DFT results

- orthorhombic In$_{3}$AlAs$_{2}$Bi$_{2}$ (Fmm2, #42): DFT (LDA) volume 30.1 Å³/atom
- hexagonal K$_{4}$Na$_{2}$AsP (P$\bar{6}$m2, #187): DFT-PBEsol volume 30.7 Å³/atom
- Sb2SSeTe (P21/m): evGW@r2SCAN theoretical band gap 0.38 eV
- Ag2HgCl3I (P1): DFT-HSE06 theoretical smallest direct gap 2.565 eV
- CoAu3 (P4/mmm): DFT-HSE06 (remark: not the ground state) net moment 0.61 μB/atom
- Ge3STe5 (P3m1): SCAN+rVV10 energy of formation 0.04 eV/atom
- TaNb4CN4 (P3m1): MACE-MPA-0 (machine-learned potential) energy of formation -0.88 eV/atom
- trigonal Mo$_{3}$S$_{5}$Se (P3m1, #156): GFN1-xTB (tight binding) (remark: doubtful: it relaxed to a cell whose proportions differ from the given one's by over 8%) volume 18.1 Å³/atom
- monoclinic Sn$_{2}$Pb$_{2}$S$_{3}$Se (Cm, #8): DFT-PBEsol density 6.786 g/cm³, mean distance to the nearest neighbour 2.879 Å, lattice constant a 13.77 Å, lattice constant b 4.150 Å, lattice constant c 7.193 Å, β of the conventional cell 99.96 °
- rhombohedral CdAlF$_{6}$ (R$\bar{3}$m, #166), with the lattice vectors of CdTlF$_{6}$: DFT (LDA) density of states within about 0.2 eV of the Fermi level 1.780 states/eV per atom
- orthorhombic La$_{2}$AlGa (Amm2, #38): MS0 density of states within about 0.2 eV of the Fermi level 0.841 states/eV per atom, mean Fermi velocity 2.299 10⁵ m/s
- orthorhombic YAuAg (Cmcm, #63): DFT-r2SCAN phonon-limited resistivity at 300 K 21.5 μΩ cm
- tetragonal Au$_{2}$CdSnTe$_{4}$ (I$\bar{4}$2m, #121): DFT-PBEsol elastic constant C33 60.15 GPa, elastic constant C44 20.26 GPa, Poisson's ratio (Hill average) 0.372, longitudinal speed of sound in a polycrystal 3.083 km/s, transverse speed of sound in a polycrystal 1.390 km/s, elastic Debye temperature 146.3 K
- rhombohedral Ca$_{2}$ScNbO$_{6}$ (R$\bar{3}$, #148): vdW-DF3-opt2 lowest optical phonon at the zone centre (negative if imaginary) -99.08 cm⁻¹
- tetragonal Hf$_{2}$VAu (P4/mmm, #123), with the lattice vectors of Ti$_{2}$VAu: DFT-HSE06 theoretical band gap 0.00 eV
- tetragonal Si$_{3}$CGe$_{2}$ (I$\bar{4}$m2, #119): r2SCAN-L density of states within about 0.2 eV of the Fermi level 0.041 states/eV per atom